Computed values

Compound; Space group; Theory; Result
Cs2UMo3O12; P2/c; r²SCAN+U; local magnetic moment on U 0.14 Bohr magnetons
Mn6AlGe; P4/mmm, #123; r2SCAN; "local magnetic moment on Al -0.09 Bohr magnetons; local magnetic moment on Ge -0.09 Bohr magnetons"
Na3GdF7; P1, #1; r2SCAN; local magnetic moment on Gd 6.83 Bohr magnetons
Fr2YbAgF6; Fm-3m, #225; r2SCAN; local magnetic moment on Yb 0.94 Bohr magnetons
Rb4PuO5; I4/m, #87; r2SCAN; local magnetic moment on Pu 2.02 Bohr magnetons
Na3Ce3US8; R-3m, #166; r²SCAN+rVV10; "local magnetic moment on Ce 0.99 Bohr magnetons; local magnetic moment on U 1.90 Bohr magnetons"
LiPuNS; R-3m; r2SCAN; "local magnetic moment on N -0.25 Bohr magnetons; local magnetic moment on S -0.03 Bohr magnetons"
K3Cr2NpS6; C2/m, #12; r2SCAN; "local magnetic moment on Cr 2.97 Bohr magnetons; local magnetic moment on Np 3.50 Bohr magnetons"
Ti3RhPd2; Pmmm, #47; r2SCAN; local magnetic moment on Rh -0.05 Bohr magnetons
HgCrF6; P-1; r²SCAN+U; local magnetic moment on Cr 1.63 Bohr magnetons
RaFeCm2S5; I4cm; r2SCAN; "local magnetic moment on Fe -3.20 Bohr magnetons; magnetic moment per Cm site 6.67 Bohr magnetons"